First-principles data

Calculations on bis(acetylacetonato)dicarbonylruthenium adsorbed on a full inhibitor layer of aniline (bound by aniline → C6H6N* + ½ H2; 5.4 per nm²), less one molecule per cell, on bare copper(111) (lateral cell area: 1.48 nm²) with transition-state theory on optB88-vdW//r2SCAN+rVV10 (remark: not checked against measurements; with estimated vibrations) yield a common logarithm of k_des in s⁻¹ for the molecularly adsorbed species leaving intact at 150 °C of 10.8 and a common logarithm of k_des in s⁻¹ for the molecularly adsorbed species leaving intact at 250 °C of 12.3.